When Au3Ge2Bi2 in C2/m, no. 12 is calculated with r2SCAN+rVV10, the Ge-site Vzz is -6.33 ×10²¹ V/m², the EFG asymmetry parameter η at the Ge site is 0.54, the absolute value of eQV_zz/h at the germanium nucleus is 30.0 MHz, the highest zero-field quadrupole resonance frequency of the Ge nuclei is 4.88 MHz, the Bi-site Vzz is 18.6 ×10²¹ V/m² and the EFG asymmetry parameter η at the Bi site is 0.98.
When K3Y2NpS6 in C2/m is calculated with r2SCAN+rVV10 shifted to the HSE06 gap, the static refractive index n(0) is 2.18, the high-frequency dielectric constant ε∞ is 4.77, the refractive index at a wavelength of 589 nm is 2.42, the long-wavelength Δn is 0.196, the Δn at 589 nm is 0.483 and the energy at which direct absorption first reaches 1 per micrometre is 2.17 eV.
We ran r2SCAN meta-GGA on SrCo2C2 in I4/mmm, no. 139 and found that its orbital-resolved DOS at EF for Sr 4d (eV⁻¹ per Sr atom) is 0.12, its orbital-resolved DOS at EF for Co 3d (eV⁻¹ per Co atom) is 0.29 and its orbital-resolved DOS at EF for C 2p (eV⁻¹ per C atom) is 0.17.
When InSn4As5 in R3m is calculated with r2SCAN+rVV10, the nearest-neighbour bond length d(In–As) is 2.59 Å and the nearest-neighbour bond length d(Sn–As) is 2.60 Å.
When Ni2Pd8Zn in C2/m is calculated with r2SCAN meta-GGA, the average volume per atom is 14 Å^3/atom.
When SrCuTiSe3 in Cmcm, no. 63 is calculated with r2SCAN meta-GGA, the μ_0M_s is 0.089 T.
When Rb2KIrF6 in Fm-3m, no. 225 is calculated with r2SCAN meta-GGA, the atomisation energy per atom including spin-orbit effects is 3.93 eV atom⁻¹.
We ran HSE06 hybrid DFT on LaBiO4 in P21/c and found that its computed bandgap energy is 2.2 eV.